{"formula": "gas-phase dissociation Al(acac) → Al + acac", "case": "acac: acetylacetonato", "xc": "B2GP-PLYP-D3(BJ)//ωB97X-D3(BJ)", "remark": "not checked against measurements", "bond dissociation energy at 0 K [eV]": 5.25}
{"formula": "La-substituted Al0.75Sc0.25N in the rocksalt structure (La cation-site fraction 8.33%)", "case": "fully relaxed, single Al32Sc12La4N48 SQS", "xc": "r²SCAN+rVV10", "remark": "this method missed its lab check", "energy relative to the wurtzite phase [meV per formula unit]": 281.4}
{"formula": "monoclinic HfO2", "case": "Si atom occupying a Hf lattice site adjacent to a Zr atom occupying a Hf lattice site, q = 0, point group C1", "xc": "RPBE at r²SCAN's lattice", "remark": "the structure may be metastable in r2SCAN", "mean separation of the defect's silicon atom from 3 neighbouring oxygen atoms [angstrom]": 1.687}
{"formula": "gas-phase reaction W(NtBu)2F2 → W(NtBu)2F + F", "xc": "a collision-limit estimate on PBE0-D3(BJ)", "remark": "not checked against measurements", "upper bound on log10(k∞/s⁻¹) at 200 °C": -43.1, "upper bound on log10(k∞/s⁻¹) at 300 °C": -32.3, "upper bound on log10(k∞/s⁻¹) at 400 °C": -24.8}
{"formula": "amorphous multicomponent oxide with In, Ga and Zn cations in a mole ratio of 3:1:2", "case": "O atom (bonded to 2 In and 2 Zn; 2.64 Å from the defect) at an O vacancy (charge +2; the missing O was bonded to 3 In and 1 Zn; nearest metals Zn at 1.9 Å, In at 2.3 Å, In at 2.4 Å, In at 2.6 Å and In at 3.4 Å)", "xc": "r2SCAN meta-GGA", "remark": "not checked against measurements; a learned potential made the glass; includes a lasting rearrangement of the glass; without the cell's charged background, about 0.2 eV higher per unit of positive charge; with the core hole its sign may differ", "initial-state O 1s binding energy relative to the average for oxygen in the defect-free film [eV]": 0.20, "initial-state O 1s core-level shift (CLS) from the same atom's binding energy in the pristine structure [eV]": 0.41}
{"formula": "rutile SnO2", "case": "S atom occupying an O lattice site, charge 0, atom: O with 3 Sn at 1.94 to 2.04 Å, 4.2 Å from the defect", "xc": "r²SCAN ΔSCF", "remark": "such values missed their lab check", "ΔBE(O 1s) vs. defect-free bulk [eV]": 0.46, "initial-state term of ΔE_B(O 1s) (defective minus perfect crystal) [eV]": 0.30, "final-state term of the O 1s CLS (referenced to the defect-free bulk) [eV]": 0.16}
{"formula": "C interstitial at the asymmetric Σ75 (3 -4 0)/(2 -11 10) GB (θ = 52.2°) in CsCl-structured NiAl", "case": "position 56 in the MLIP stability order of 108 sites (most stable = 1), coverage of 0.81 solute atoms per nm²", "xc": "DFT (PBEsol)", "remark": "not checked against measurements", "energy of segregation from the most favourable site in bulk NiAl (negative if exothermic) [eV]": -0.82}
{"formula": "H atom transfer from adsorbed CH3CH2CH2C to the Si-terminated CoSi2(111) surface, leaving CH3CH2CHC*", "xc": "RPBE//rev-vdW-DF2", "activation energy from the adsorbed reactant [eV]": 0.82}
{"formula": "amorphous multicomponent oxide with In, Ga and Zn cations in a mole ratio of 3:2:1", "case": "Zn atom (neighbours O at 2.00, 2.02, 2.02, 2.08 and 2.25 Å; nearest metal Zn at 2.97 Å; 2.31 Å from the defect) at interstitial H (charge 0; as H on metal; nearest metals Zn at 1.7 Å, Zn at 2.3 Å, Ga at 2.9 Å, Ga at 3.2 Å and Ga at 3.3 Å)", "xc": "HSE06 on r²SCAN geometries", "remark": "a learned potential made the glass; the structure isn't a minimum in HSE06; the isotropic part lacks core polarization; this form is never the stable one in HSE06", "isotropic ⁶⁷Zn hyperfine coupling constant [MHz]": -10.0, "principal ⁶⁷Zn hyperfine coupling constant of smallest magnitude [MHz]": -7.5, "⁶⁷Zn hyperfine principal value (intermediate in magnitude) [MHz]": -11.1, "⁶⁷Zn hyperfine tensor eigenvalue of greatest magnitude [MHz]": -11.4}
{"formula": "reaction Ru(CH3)Cp(CO)2* + O* → Ru(CH2)Cp(CO)2* + OH* on Ru(0001)", "xc": "rev-vdW-DF2", "remark": "this method puts whole depositions too far uphill", "ΔE_rxn (species adsorbed separately) [eV]": 0.01}
{"formula": "O-site F in amorphous In-Zn mixed oxide ([In]:[Zn] = 1:5)", "case": "oxygen position formerly bound to zinc (1.98 Å) and indium (2.09, 2.10 Å), electron chemical potential at the CBM, atomic references ½F2 and ½O2", "xc": "HISS", "remark": "a learned potential made the glass; not checked against measurements; one site in one model; includes a lasting rearrangement of the glass", "energy required to form the defect in charge state -1 [eV]": -0.81}
{"formula": "amorphous In-Ga-Zn oxide (In:Ga:Zn = 1:3:6)", "case": "O atom (bonded to 1 Ga and 3 Zn at 1.89 to 2.05 Å), defect-free, quenched sample 2", "xc": "r2SCAN meta-GGA", "remark": "such values missed their lab check; a learned potential made the glass", "¹⁷O quadrupole coupling constant (C_Q) [MHz]": -1.86, "electric field gradient asymmetry parameter": 0.57}
{"formula": "the aqueous conversion of [SiO2F2]²⁻ (tetrahedral, singlet) to [SiF2(OH)4]²⁻ (octahedral, singlet)", "case": "balanced by liquid water", "xc": "ωB97M-V/SMD//B3LYP-D4 with no outer waters", "remark": "not checked against measurements", "standard Gibbs free energy change at 25 °C [kJ mol⁻¹]": 6.1}
{"formula": "a 2-atom Cu cluster on α-cristobalite SiO2(101) with 4.9 F per nm²", "case": "lowest form found, unreacted with the surface", "xc": "r²SCAN+rVV10", "remark": "this method missed its lab check", "energy gain per atom on clustering of isolated adatoms (positive if clustering is favorable) [eV]": 1.23, "E_(N−1) + E_1 − E_N (adsorbed clusters and isolated adatom) [eV]": 2.47, "energy per atom relative to the bulk metal [eV]": 2.67, "average binding energy per atom of the supported cluster, free-atom reference (positive = bound) [eV]": 1.46}
{"formula": "amorphous indium zinc oxide with an atomic In:Zn ratio of 2:1", "case": "O atom (bonded to 1 In and 2 Zn; to 2 In and 2 Zn without the defect; 3.34 Å from the defect) at an O vacancy (charge +2; the missing O was bonded to 3 In; nearest metals In at 2.2 Å, In at 2.4 Å, In at 2.6 Å, In at 3.2 Å and Zn at 3.3 Å)", "xc": "LAK on r²SCAN geometries", "remark": "such values missed their lab check; a learned potential made the glass", "¹⁷O quadrupole coupling constant (C_Q) [MHz]": 4.04}
{"formula": "Si-I", "case": "diffusion of the In_Si-Vac_Si complex, path: the lowest for long-range travel, charge 0", "xc": "DFT (PBEsol)", "remark": "the same calculation in r2SCAN missed its lab check", "migration volume (positive if pressure raises the barrier) [Å³]": -1.1, "rate of change of the diffusion barrier with equibiaxial tensile strain in the (001) plane, lowest value over orientations [meV/%]": -11, "strain derivative of the migration barrier for biaxial strain in the (001) plane (tensile positive), maximum over orientations [meV/%]": 32, "minimum strain derivative of the migration barrier over orientations, uniaxial stress along [110] (tensile strain positive) [meV/%]": -66, "maximum strain derivative of the migration barrier over orientations, uniaxial stress along [110] (tensile strain positive) [meV/%]": 66}
{"formula": "gas-phase reaction BCl3 → BCl2 + Cl", "xc": "rev-vdW-DF2//PBE0-D3(BJ)", "remark": "not checked against measurements", "reaction enthalpy Δ_rH at T = 298 K [kJ mol⁻¹]": 487.1}
{"formula": "amorphous gallium zinc oxide with an atomic Ga:Zn ratio of 5:1", "case": "O atom (neighbours Ga at 1.80 Å (which has 3 O), Ga at 2.04 Å (5 O), Ga at 2.09 Å (5 O); 2.95 Å from the defect) at an O vacancy (charge +1; the missing O was bonded to 3 Ga and 1 Zn; nearest metals Ga at 1.6 Å, Ga at 1.9 Å, Zn at 2.6 Å, Ga at 2.8 Å and Ga at 3.6 Å)", "xc": "HSE06 on r²SCAN geometries", "remark": "not checked against measurements; a learned potential made the glass; this form is never the stable one in HSE06", "Fermi contact coupling A_iso of ¹⁷O [MHz]": -32.3, "¹⁷O HFC tensor principal value of least magnitude [MHz]": -10.0, "principal ¹⁷O HFCC (middle in magnitude) [MHz]": -10.8, "principal ¹⁷O HFCC (largest in magnitude) [MHz]": -76.1}
{"formula": "beta-Si3N4", "sg": "P6_3/m, no. 176", "case": "P atom occupying a Si lattice site adjacent to H in an interstitial position, net magnetization 0 μB (q = +2), 1 μB (q = +1), metastable geometry for q = +1", "xc": "HISS", "remark": "one charge is never the lowest (negative U); the pair isn't bound at some charges; such values missed their lab check", "PL band width W(0 K) for electron capture by the +2 state [eV]": 0.44, "full width at half maximum of the emission band at 0 K for hole capture at charge +1 [eV]": 0.86}
{"formula": "Mo (110), bare", "case": "reaction Mo(cht)(CO)3 → Mo(cht)(CO)3* (between the inhibitors; Mo(cht)(CO)3 = tricarbonyl(cycloheptatriene)molybdenum) at a full inhibitor layer of ethanol (bound by EtOH → C2H5O* + ½ H2; 5.9 per nm²), less one molecule per cell,, supercell area of 1.54 nm²", "xc": "optB88-vdW//r²SCAN+rVV10", "remark": "not checked against measurements; the inhibitors move aside, over an unknown barrier; the reference layer relaxed to a lower form; the top may be a constrained point on the way into the layer", "E_TS − E(separated reactants) [eV]": 0.60, "energy barrier with respect to the adsorbed state [eV]": 1.31}
{"formula": "amorphous form of InGaZnO4", "case": "Zn atom (bonded to 5 O; 2.40 Å from the defect) at interstitial H (charge -1; as a hydroxyl; nearest metals Zn at 2.4 Å, In at 2.6 Å, In at 2.6 Å, Zn at 2.8 Å and In at 3.2 Å)", "xc": "LAK on r²SCAN geometries", "remark": "such values missed their lab check; a learned potential made the glass; it may ionize in a larger cell; metals trap two of the electrons, and in HSE06 such forms are almost never as stable as charge +1; includes a lasting rearrangement of the glass", "⁶⁷Zn NQCC (C_Q) [MHz]": -14.6}
{"formula": "ordered Sc0.125Al0.875N", "sg": "Cm, no. 8", "case": "Cr in an interstitial position, ordered alloy, under the most favorable growth conditions for the defect, Δμ_Cr = 0 eV relative to the elemental phase", "xc": "r²SCAN with HSE06 band edges", "remark": "a lower state may be missing; not converged with the cell's size; not checked against measurements", "defect formation energy at the valence band maximum (q = -1) [eV]": 11.62, "defect formation energy at the valence band maximum (q = -2) [eV]": 17.07}
{"formula": "gas-phase reaction SnCl2(OMe2) → SnCl2 + Me2O", "xc": "a collision-limit estimate on ωB97M(2)//PBE0-D3(BJ)", "remark": "not checked against measurements", "upper bound on log10(k∞/s⁻¹) at 200 °C": 9.5, "upper bound on log10(k∞/s⁻¹) at 300 °C": 10.9, "upper bound on log10(k∞/s⁻¹) at 400 °C": 11.9}
{"formula": "decomposition of surface-bound CH3C(O)CHO to surface-bound CH3C(O)CO and hydrogen adatom on Cu(111)", "xc": "harmonic transition-state theory on RPBE//rev-vdW-DF2", "remark": "the reactant is unbound in this method, so this means little", "log10 k_f(200 °C) in s⁻¹": 5.6, "log10 k_f(300 °C) in s⁻¹": 7.1, "log10 k_f(400 °C) in s⁻¹": 8.1}